First-principles data

a short-circuited Ir(111)/Hf0.5Zr0.5O2(001)/Ir(111) capacitor with a polar Pca2_1 film (8 cation planes thick, ordered alloy, fcc Ir strained to fit the film, abrupt single-domain model, polarization counted from cubic fluorite, at the interface that the polarization points toward) was studied in r2SCAN+rVV10 (remark: not checked against measurements; the electrode is strained by up to 6.7%; the film reconstructed here), where its distance between the film's outermost cation plane and the first electrode plane equals 2.60 Å, its first-layer buckling of the electrode equals 0.21 Å, its net Bader charge on the half of the electrode adjacent to the interface equals -2.20 e/nm², its Bader atomic charge averaged over the film's outermost O atoms equals -1.23 e and its Δz_max of the film's O beyond its outermost cations equals 0.44 Å.

Ge-doped 4H-SiC (P6₃mc, 1.56% of C sites substituted, 7.6×10²⁰ cm⁻³) (periodic array of neutral dopants, site beside 4 Si (quasi-cubic), at the undoped r2SCAN lattice, site symmetry 3m) was studied in r²SCAN (remark: not checked against measurements; another form is close in energy, and other methods may prefer it), where its c-axis strain ε_c for an unconstrained cell equals 0.432 %, its lattice strain perpendicular to the c axis upon cell relaxation equals 0.418 %, its linear lattice dilation per unit dopant density equals 5.59 Å3 and its calculated strain-only band gap change ΔE_g on doping equals 0.000 eV.

AlH3 adsorbed on Al-terminated RuAl(100) was studied in detailed balance with unit sticking on r2SCAN+rVV10//rev-vdW-DF2 (remark: the same calculation in rev-vdW-DF2 missed its lab check on binding energies), where its log10 of the thermal desorption rate constant k_des in s⁻¹ at 200 °C equals -10.6, its log10 of the thermal desorption rate constant k_des in s⁻¹ at 300 °C equals -5.8 and its log10 of the thermal desorption rate constant k_des in s⁻¹ at 400 °C equals -2.5.

A surface Al atom (bonded to 4 N; 1.8 Å below the surface's top heavy atom; one of 12 alike) of AlN(0001), with NH2 on three in four of the top Al atoms and NH3 on the rest was studied in r2SCAN ΔSCF on r2SCAN+rVV10 geometries (remark: its lab check passed, but had no case like this; the slab has an unscreened polarization field; its calibration, in a metal, may not carry over), where its Al 2p3/2 XPS binding energy on the vacuum scale with single-line experimental calibration equals 77.08 eV.